Simulation summary

According to LDA, cubic yttrium monobismuthide in #221 (remark: without LO-TO splitting) has a highest phonon wavenumber at q = 0 (without LO–TO splitting) of 106 cm⁻¹.
At the PET-OMAD-S (machine-learned potential) level, NiAl3 in Pmmm (+1.6% biaxial strain in the (001) plane) (remark: without LO-TO splitting) shows a highest phonon wavenumber at q = 0 (without LO–TO splitting) of 440 cm⁻¹.